Computed values

1. Co₂Al₅ (P6₃/mmc), Ag_Co (12-fold site), 1 in 8: r²SCAN ΔE_sub 2.03 eV
2. NbNi2Te2Se (P21/m), sheet, 1 layer: r2SCAN+rVV10 (remark: doubtful: it includes the strain energy of another functional's geometry) enthalpy of formation -0.40 eV per atom
3. ZrCu₂Sn (P6₃/mmc), Hᵢ⁰, 32-atom cell: r²SCAN maximum change in position of a host atom 0.099 Å
4. Pd₂Te₃(11-20) slab (R-3m), 8.1 Å film: PBEsol average DOS within approximately ±0.2 eV of the Fermi level 0.507 states/eV per atom
5. Sc5IrIn4 (P4/mmm): MACE-MPA-0 (machine-learned potential) bulk elastic modulus 71 GPa
6. Ba₅Hf₄S₁₃ (I4/mmm), Rb_Ba (site 2 of 3), 1 in 10: r²SCAN unit-cell parameter a 4.992 Å, c 45.58 Å, mean distance between the dopant and its 12 nearest neighbours 3.566 Å, atomic volume change ΔΩ/Ω_0 0.150 %
7. Hf₂Ta₆Si₃Ge (C2): r2SCAN-L (remark: doubtful: it includes the strain energy of another functional's geometry) ΔE_mix vs. Fmm2 HfTa₃Si₂ and Fmm2 HfTa₃Ge₂ 0.890 meV atom⁻¹
8. YHfIr₂(110) slab (P4/mmm), 9.1 Å film: WC average DOS within approximately ±0.2 eV of the Fermi level 0.618 states/eV per atom
9. barium tungsten oxide(001) slab (P2₁/m), 14.6 Å film: SOGGA calculated band gap E_g 2.67 eV
10. Mg4Pt2GaGe (P-6m2), (11-20) surface, 6.5 Å film: HSE06 average DOS within approximately ±0.2 eV of the Fermi level 0.341 states/eV per atom
11. half-Heusler ZrNiBi(110) slab, 8.8 Å film: PBEsol average DOS within approximately ±0.2 eV of the Fermi level 0.542 states/eV per atom
12. KLiTlSb(11-20) slab (R3m), 4.7 Å film: PBEsol ionization potential (IP) 3.80 eV
13. Hf3Te2 (I4/mmm), sheet, 2 layers: HISS average DOS within approximately ±0.2 eV of the Fermi level 0.275 states/eV per atom
14. ThSi2 (P6/mmm): PBEsol average DOS within approximately ±0.4 eV of the Fermi level 0.601 states/eV per atom
15. Co₃Ag₂Al (C2/m): PBEsol shortest interatomic distance d_min 2.392 Å
16. V₅WRu₄(110) slab (P4/mmm), 6.3 Å film: BEEF-vdW work function φ 4.86 eV
17. γ-tellurium(IV) oxide(100) slab (P2₁2₁2₁), 10.7 Å film: PBEsol specific surface energy 0.56 J m⁻²
18. Na₂MgZrSe₄ (P2/m): Hartree-Fock atomic volume 24.7 Å³/atom
19. Fe₃CoNi (P4mm): r²SCAN average DOS within approximately ±0.2 eV of the Fermi level 0.718 states/eV per atom, spin polarization around the Fermi energy -63.63 %, largest atomic spin magnetic moment 2.831 μB
20. Pt₂PdIn₄(10-11) slab (R-3m), 3.6 Å film: PET-OMAD-S (machine-learned potential) specific surface energy 0.81 J m⁻²
21. HfZr₅O₆ (P-62m): MACE-MPA-0 (machine-learned potential) (remark: doubtful: it relaxed to a cell whose proportions differ from the given one's by over 8%) max. Γ phonon freq. (computed cell) 509.9 cm^-1, ΔE_mix vs. P-62m ZrO and P-62m HfO 15.19 meV atom⁻¹
22. SnGe₂As₄ (P-42m), In_Ge, 1 in 8: TM (remark: doubtful: it includes the strain energy of another functional's geometry) ΔE_sub 0.14 eV
23. HfV₆Ga₆ (Immm), Ga_V⁰ (site 1 of 2), 26-atom cell, from the pure elements: PBEsol (remark: doubtful: it relaxed to a cell whose proportions differ from the given one's by over 8%) energy of formation -0.11 eV
24. CaSn₂Te₃(10-10) slab (P-3m1), 3.9 Å film: r²SCAN calculated min. direct gap 0.713 eV
25. CaMgIn(001) slab (Pnma), 17.5 Å film: PBEsol specific surface energy 0.86 J m⁻²
26. BaPtIn₅ (P4/mmm): PBEsol average DOS within approximately ±0.4 eV of the Fermi level 0.361 states/eV per atom
27. TiWMoAl₉ (Fmm2): r²SCAN unit-cell parameter a 5.360 Å, b 8.353 Å, c 16.11 Å
28. Hf2ZnSi, (010) film, about 9 Å thick (on the ordered crystal's own axes), with Cd for the outermost Zn: PBEsol work function φ 4.19 eV
29. ZrSnTe₄(110) slab (Imma), 8.4 Å film: r2SCAN+SOC E_vac − E_CBM 5.37 eV
30. BaPt₂As₂(100) slab (I4/mmm), 4.5 Å film: LDA average DOS within approximately ±0.2 eV of the Fermi level 0.882 states/eV per atom
31. C15 NbCr₂, Pb_Nb, 1 in 8: HSE06 ΔE_sub 1.21 eV
32. ThOI2 (R3m), sheet, 4 layers: TASK ionization potential (IP) 6.14 eV